DFT results

Q: What does r2SCAN meta-GGA give for tetragonal AuTlTe2 (P4/mbm)?
A: The density is 8.26 g/cm^3, the energy above the convex hull of competing phases is -13 meV/atom and the cohesive energy per atom is 2.72 eV atom⁻¹.

Task: estimate the r2SCAN meta-GGA result for CoBe3 (I4/mmm).
Answer: density 4.29 g/cm^3, energy above the convex hull of competing phases -53 meV/atom, cohesive energy per atom 4.25 eV atom⁻¹ and DOS at EF 0.10 per eV per atom

Task: estimate the r2SCAN meta-GGA result for hexagonal NiEuP (P63/mmc).
Answer: calculated electronic band gap 0.0 eV

Q: What does r2SCAN meta-GGA give for orthorhombic InSe (indium monoselenide) (Pnnm)?
A: The density is 5.80 g/cm^3, the energy above the convex hull of competing phases is 36 meV/atom and the cohesive energy per atom is 3.11 eV atom⁻¹.
Experiment gives InSe (rhombohedral, R3m) a density of 5.53 g/cm³.

Task: estimate the r2SCAN+rVV10 result for rhombohedral K2Si2S5 (R3).
Answer: mean atomic volume 28 Å³/atom

Q: What does r2SCAN+D4 give for triclinic As5N2S8Cl5 (P1)?
A: The density is 2.69 g/cm^3.

Task: estimate the r2SCAN+rVV10 result for tetragonal Pb4AuFr3 (P-4m2).
Answer: shear modulus μ 8.5 GPa and Young's modulus (Y) 21.5 GPa

Q: What does DFT (PBE) give for tetragonal PtIrTmSi2 (P4/nmm)?
A: The bulk modulus K is 175 GPa.

Q: What does r2SCAN+U give for V7O15 (P-1)?
A: The heat of formation is -2.4 eV atom⁻¹.

Q: What does r2SCAN meta-GGA give for orthorhombic Na2S (sodium sulfide) (Pmm2)?
A: The heat of formation is -1.2 eV atom⁻¹.
When Na2S (Fm-3m) is measured, the formation enthalpy is -364.8 kJ/mol (298 K).

Task: estimate the r2SCAN meta-GGA result for tetragonal Al3CoRe4 (P4/mmm).
Answer: maximum atomic magnetic moment μ_max 0.61 μ_B, saturation magnetization 0.03 T, magnitude of the spin polarization at the Fermi level 6 % and energetic preference for ferromagnetism over the lowest-lying alternative ordering 0.0 meV per magnetic atom

Q: What does DFT (PBE) give for BaGdF5 (C2/c)?
A: The heat of formation is -3.9 eV atom⁻¹.

Q: What does r2SCAN meta-GGA give for triclinic GdRbCl4 (P-1)?
A: The mean atomic volume is 30 Å³/atom.

Task: estimate the HSE06 hybrid DFT result for tetragonal AlPbF5 (P4/nmm).
Answer: calculated Eg^dir 6.24 eV

Task: estimate the r2SCAN meta-GGA result for hexagonal Mo2MnN3 (P63/mmc).
Answer: shear modulus μ 139 GPa and Young's modulus (Y) 358 GPa

Q: What does HSE06 hybrid DFT give for rhombohedral Sb4TeSe2 (R-3m)?
A: The calculated electronic band gap is 0.0 eV.